Calculated properties

We ran LAK on r2SCAN geometries on an In atom (bonded to 5 O; 3.61 Å from the defect) at an O vacancy holding one H (charge -1; as H on metal; the missing O was bonded to 1 In, 1 Ga and 1 Zn; nearest metals Ga at 1.7 Å, Zn at 1.9 Å, Zn at 2.9 Å, In at 3.2 Å and In at 3.6 Å) in underdense amorphous InGaZnO₄ of density 5.24 g/cm³ (remark: such values missed their lab check, which had only other elements; a learned potential made the glass; it may ionize in a larger cell; metals trap two of the electrons, and in HSE06 such forms are almost never as stable as charge +1) and found that its quadrupole coupling C_Q of ¹¹⁵In is 224 MHz.

When polar orthorhombic (Pca21) Hf0.75Zr0.25O2 with Al on 12.5% of the cation sites and compensating vacancies on 3.12% of the O sites (stress-free, one quasi-random Hf21Zr7Al4O62 cell, single domain, axis 1 the long one and 3 along the polarization as counted from fluorite) is calculated with r2SCAN+rVV10 (remark: not checked against measurements), the elastic constant C11 is 270 GPa, the elastic constant C22 is 370 GPa, the elastic constant C33 is 350 GPa, the elastic constant C23 is 124 GPa, the elastic constant C13 is 69 GPa and the elastic constant C12 is 114 GPa.

We ran DFT (r2SCAN) on a Ga atom (bonded to 4 O; 2.17 Å from the defect) at interstitial H (charge +1; as a hydroxyl; nearest metals Ga at 2.2 Å, Ga at 2.5 Å, Ga at 2.7 Å, In at 2.8 Å and Ga at 3.3 Å) in amorphous phase of In-Ga-Zn-O with 2:2:1 cation stoichiometry (remark: such values missed their lab check; a learned potential made the glass) and found that its quadrupole coupling C_Q of ⁷¹Ga is 13.0 MHz and its field-gradient asymmetry η is 0.38.

We ran HISS on the N dopant at the O site of amorphous Ga-Zn-O with cation ratio Ga:Zn = 2:1 (O site originally coordinated by two Ga (1.85, 2.03 Å) and two Zn (2.12, 2.15 Å), Fermi level at the CBM, relative to ½N₂ and ½O₂) (remark: a learned potential made the glass; not checked against measurements, and a related check on crystals missed; one site in one model) and found that its formation energy (charge -1) is 3.01 eV.

When the reaction Zr* + 4 F* + 2 Zn(C2H5)2(g) → Zr vacancy + ZrF2(C2H5)2(g) + 2 ZnF(C2H5)(g) at a top Zr atom (originally bonded to already come out onto the surface, 6.4 Å from its site, and has 6 F) on fluorinated monoclinic ZrO2(-111), with 18.0 F per nm² (in a rebuilt form of the surface, 1.33 nm² cell) is calculated with ωB97M-V//r2SCAN+rVV10 (remark: r2SCAN+rVV10 missed its lab check on which materials etch; the surface has many rebuilt forms, and lower ones may exist; the surface is metastable, as it has a lower form), the overall reaction energy per atom removed is 4.94 eV.

We ran r2SCAN+rVV10 on a single ruthenium atom on the (10-10) face of cobalt (remark: this method missed its lab check on barriers) and found that its hopping diffusion barrier in the easiest direction is 0.114 eV, its hopping diffusion barrier in the second easiest direction is 1.333 eV and its barrier for exchange with a surface atom is 0.967 eV.

We ran DFT (r2SCAN) on an O atom (bonded to 1 Ti at 1.83 Å and 2 Hf at 2.07 to 2.10 Å; 2.8 Å from the defect's centre; 1.8 Å into the amorphous HfO2 from the electrode's outer plane) at interstitial O (1.8 Å into the amorphous HfO2 from the electrode's outer plane) in a stack of amorphous HfO2 between TiN(001) electrodes with 5.2 more O per nm² (remark: one small model of the interface; the stack has a lower, rebuilt form; includes a wider rearrangement of the stack; atoms move off their sites) and found that its Bader charge of O (ground state) is -1.24 e and its gain of electrons on the atom with a core hole (in the bands within about 1 eV of the Fermi level) is -0.01.

When the reaction O-H* + Ru(EtCp)2 → O-Ru(EtCp)* + EtCpH (Ru(EtCp)2 = bis(ethylcyclopentadienyl)ruthenium) at a full inhibitor layer of benzoic acid (bound by PhCOOH + OH* → C7H5O2* + H2O; 0.7 per nm²) on SiOCH model surface of methylated a-SiO₂ (2.8 Si-CH₃/nm², 1.4 OH/nm²) (cell footprint 1.45 nm², gas pressure set to 10 Pa) is calculated with transition-state theory on optB88-vdW//r2SCAN+rVV10 (remark: not checked against measurements; one patch of a glass that a learned potential made; the separated products may be too high; the slab may have a lower form; with estimated vibrations), the Arrhenius activation energy of desorption of the gaseous product (250 °C) is 1.37 eV and the log10 of the rate constant of desorption of the gaseous product in s⁻¹ (250 °C) is 6.0.

We ran hybrid DFT (HSE06) on the ruthenium interstitial in zirconia (P4₂/nmc, no. 137) (remark: a lower state may be missing; this method missed its lab check on levels) and found that its zero phonon line (electron capture at charge +3) is 3.51 eV, its relaxation energy (electron capture at charge +3) is 0.93 eV, its mean phonon energy (electron capture at charge +3) is 71 meV, its lower bound on the Huang Rhys factor (electron capture at charge +3) is 13.2, its classical barrier to nonradiative capture (electron capture at charge +3) is 1.79 eV and its emission peak if radiative (electron capture at charge +3) is 2.58 eV.

When the reaction PH2C(CH3)3(g) → PHC(CH3)3* + H* (dissociative adsorption) at neighbouring atoms of two dimers in one row (bare Si and bare Si) on otherwise H-covered Si(001)-2×1 (2.36 nm² cell) is calculated with ωB97M-V//r2SCAN+rVV10 (remark: not checked against measurements), the adsorption energy before reaction (negative if bound) is -1.82 eV and the reaction energy (from the separated reactants to the product) is -3.09 eV.

We ran ωB97M-V//r2SCAN+rVV10 on the reaction SiH2Cl* → SiH* + HCl(g) (elimination from an adsorbed fragment; the group's Cl leaves with one of its own H atoms) at the two atoms of one dimer (Ge-SiH2Cl and Ge-H) on Si(001)-(2×1):H surface, apart from the reacting sites (in-plane supercell area 2.36 nm²) (remark: not checked against measurements) and found that its reaction energy (to the separated products) is 2.84 eV, its reaction energy (to the adsorbed products, before desorption) is 2.65 eV and its desorption energy of the gaseous product is 0.20 eV.

We ran rev-vdW-DF2 on the Ir(CH₂CHCH₂)₂* + O* → Ir(CH₂CHCH₂)* + CH₂CH(CH₂)O* step on the (211) surface of Ir (remark: this method puts whole depositions too far uphill) and found that its reaction energy (each species adsorbed separately) is 0.76 eV.

We ran LAK on r2SCAN geometries on an O atom (bonded to 1 In and 2 Ga at 1.84 to 2.29 Å) in In-Ga-O in the amorphous phase (In:Ga at. ratio 3:1) (pristine structure from quench run 4) (remark: such values missed their lab check; a learned potential made the glass) and found that its quadrupole coupling C_Q of ¹⁷O is 5.37 MHz.

When the gas-phase dissociative ionization e⁻ + SiH2(tBu) → SiH(tBu)⁺ + H + 2 e⁻ is calculated with B2GP-PLYP-D3(BJ)//ωB97X-D3(BJ) (remark: not checked against measurements), the thermochemical threshold energy at 0 K is 10.60 eV.

When Co2 Sc1 Si2 (I4/mmm, no. 139) (geometry optimized at the r²SCAN level) is calculated with DFT-PBEsol, the mean Fermi velocity is 4.39 ×10⁵ m/s.

When gaseous MoOClI (name: chloroiodooxomolybdenum) is calculated with ωB97M-V//ωB97X-D3(BJ) (remark: spin-contaminated), the I 5p share of the orbital emptied by vertical ionization is 44 %, the Mo 4d share of the orbital emptied by vertical ionization is 43 %, the Cl 3p share of the orbital emptied by vertical ionization is 11 % and the root-mean-square radius of the orbital emptied by vertical ionization is 2.0 Å.

When the reaction Ti(CH3)Cl3* + Si* → Ti(CH3)Cl2* + SiCl* on Si-terminated C49-TiSi2(021) (axes a < c < b) is calculated with harmonic transition-state theory on RPBE//rev-vdW-DF2 (remark: the surface itself rearranges), the log10 of the backward rate constant in s⁻¹ (300 °C, per site at unit coverages) is 5.2.

When the aqueous cleavage of the Si-C bond of Si(OH)3-CH2OH (a cluster model of a low-k film, as made or after a plasma) by acid hydrolysis with H3O⁺ (3 additional explicit water molecules, 1 M etchant, dissociative pathway) is calculated with ωB97M-V/SMD//B3LYP-D4 (remark: this method missed its lab check; no saddle was found, so a constrained structure stands in for it; probably too high, as the hydronium must stay beside the bond), the electronic energy of the second transition state relative to the separated reactants (Si-O forms and H transfer) is 76.1 kJ/mol.

When tin at the silicon position in Ge1 Si3 (P-4m2, no. 115) (chemically ordered alloy, 2g lattice site, coordination shell of 2 Si and 2 Ge with mean radius 2.38 Å) is calculated with r2SCAN with HSE06 band edges (remark: this method missed its lab check), the only stable charge is 0.00 e.

We ran BEEF-vdW on rev-vdW-DF2 geometries on an ordered monolayer of the thiol C10H5F17S (R-SH → RS* + H*, R = 1H,1H,2H,2H-perfluorodecyl, H* on a surface anion) on bare wurtzite ZnO(10-10) (areal density 2.98 nm⁻², 1-molecule supercell) (remark: not checked against measurements) and found that its reaction energy per molecule (from the uncoated surface and the gas, negative if favourable) is -2.60 eV.

We ran scalar-relativistic LDA on a two-atom system of uncharged He and Se in free space (lowest-lying state found, classical elastic scattering, repulsive part of the interaction, vs. relative kinetic energy) (remark: not checked against measurements) and found that its momentum-transfer cross section (at 100 eV) is 1.35 Å², its momentum-transfer cross section (at 300 eV) is 0.673 Å², its momentum-transfer cross section (at 1000 eV) is 0.252 Å² and its momentum-transfer cross section (at 3000 eV) is 0.0912 Å².

When the reaction RhH(PF3)4* + H* → Rh(PF3)4* + H2* on Si-terminated MnP-type RhSi(011) (axes b < a < c) is calculated with r2SCAN+rVV10//rev-vdW-DF2 (remark: this method puts whole depositions too far uphill), the reaction energy (each species adsorbed separately) is -0.47 eV.

We ran r2SCAN+rVV10 on HBr adsorbed on a bare NiSi(010) slab, Pnma convention with the shortest lattice constant along b (non-dissociative adsorption, θ = 0.89 nm⁻²) (remark: the thin slab distorts; the surface is metastable, as it has a lower form; at best metastable, as a reacted form is lower in r2SCAN+rVV10) and found that its net Bader charge on the adsorbate is 0.03 e and its work function change on adsorption is -0.48 eV.

When fluorine at the oxygen position in o-hafnium oxide (Pca2₁, no. 29) (O site, CN = 3 (Hf), d_avg = 2.10 Å, M = 0 μB (q = +1), 1 μB (q = 0)) is calculated with HISS (remark: one charge is never the lowest (negative U); from an extrapolated curve; such barriers missed their lab check, and real ones can be far lower), the classical capture barrier from the configuration-coordinate curves (electron capture at charge +1) is 0.06 eV and the Marcus capture barrier (electron capture at charge +1) is 0.08 eV.

When the reaction C5H7O2* + H2O → Hacac + OH* at a full inhibitor layer of acetylacetone (enol) (bound by Hacac → C5H7O2* + ½ H2; 2.7 per nm²) on bare copper(111) (in-plane cell area 1.48 nm²) is calculated with r2SCAN+rVV10 (remark: this method missed its lab check on layers' densities and losses), the reaction energy (from the separated reactants to the separated products) is 0.63 eV.

When the gas-phase reaction Al(NEtMe)3 → Al(NEtMe)2 + NEtMe is calculated with PBE0-D3(BJ) (remark: not checked against measurements), the bond dissociation enthalpy at 298 K is 360.2 kJ/mol and the reaction entropy at 298 K and 1 bar is 200 J/(mol K).

When gaseous AsO(OH)⁺ (doublet, cation of: hydroxooxoarsenic) is calculated with ωB97X-D3(BJ), the Hirshfeld charge on the As atom is 0.91 e, the Hirshfeld charge on the lone O on the central As is -0.01 e, the Hirshfeld charge on the hydroxo ligand is 0.10 e, the Hirshfeld spin population on the As atom is 0.04, the Hirshfeld spin population on the lone O on the central As is 0.90 and the Hirshfeld spin population on the hydroxo ligand is 0.07.

We ran HISS on an O dangling bond (backed by two Hf) near the interface of amorphous HfO2 on monolayer WSe2 (1.4 Å into the amorphous HfO2 from interface 2) (remark: one site in one model; shallow levels aren't counted) and found that its stable charge across the gap of monolayer WSe2 is -1 e.

We ran harmonic transition-state theory on optB88-vdW//rev-vdW-DF2 on the reaction MoCp2* + O* → Mo(Cp)* + cyclo[CH(O)CHCHCHCH]* on Mo(321) (remark: the same calculation in rev-vdW-DF2 missed its lab check on barriers; the barrier may be far too high, as the path may not begin at the reactant's lowest pose; only an estimate, as no saddle converged) and found that its log10 of the forward rate constant in s⁻¹ (200 °C, per site at unit coverages) is -14.6, its log10 of the forward rate constant in s⁻¹ (300 °C, per site at unit coverages) is -9.6, its log10 of the forward rate constant in s⁻¹ (400 °C, per site at unit coverages) is -6.1 and its log10 of the backward rate constant in s⁻¹ (300 °C, per site at unit coverages) is 3.5.

We ran CCSD(T)//ωB97X-D3(BJ) on gaseous AlH(CF3) (name: hydrido(trifluoromethyl)aluminium) (remark: not checked against measurements) and found that its vertical ionization energy is 8.59 eV, its adiabatic ionization energy (the cation is rearranged) is 6.05 eV, its vertical electron affinity is 1.49 eV, its adiabatic electron affinity is 1.92 eV and its anion vertical detachment energy is 2.30 eV.

We ran r2SCAN+rVV10 on the reaction HfCl4 → HfCl3* + Cl* at a full inhibitor layer of hexafluoroacetylacetone (enol) (bound by Hhfac → C5HO2F6* + ½ H2; 2.5 per nm²), less one molecule per cell, on bare ruthenium(0001) (in-plane cell area 1.57 nm²) (remark: not checked against measurements) and found that its transition-state energy (relative to the separated reactants) is -2.54 eV, its activation barrier (from the adsorbed state) is 0.43 eV, its shift of the transition-state energy by the inhibitor (inhibited less uninhibited surface, each at its best site) is 0.28 eV and its reaction energy (from the separated reactants to the adsorbed products) is -2.74 eV.

When AlCpCl adsorbed on Al-terminated Al3Ti(110) is calculated with rev-vdW-DF2, the shortest bond from adsorbate Al to surface Ti is 2.58 Å, the shortest bond from adsorbate Al to surface Al is 2.83 Å, the shortest bond from adsorbate Cl to surface Al is 2.44 Å, the longest C-C bond length within the adsorbate is 1.45 Å, the longest Al-C bond length within the adsorbate is 2.49 Å and the Al-Cl bond length within the adsorbate is 2.36 Å.